Computed values

r²SCAN predicts that Zn₂PtMn (space group I4/mmm) has a bulk modulus of 145 GPa.